Calculated properties

KLaTi2O6 (Pmm2) | r2SCAN | electron effective mass 0.66 m_e
ordered YSc0.5In0.5N2 (P2/m), (001) in-plane biaxial strain of -0.8% | PBE | harmonic mean of the directional hole effective masses 0.438 m_e
TaPtAs2Br2 (Pm) | rev-vdW-DF2 | near-Fermi-level density of states (DOS, window half-width ≈ 0.2 eV) 0.370 states/eV per atom
CrTaO4 (I4_1md), (110) in-plane biaxial strain of +2.4% | PBEsol | harmonic mean of the directional hole effective masses 1.907 m_e | largest on-site spin moment 2.770 Bohr magnetons | elastic strain energy 10.72 meV per atom | average in-plane stress (tensile positive) 6.904 GPa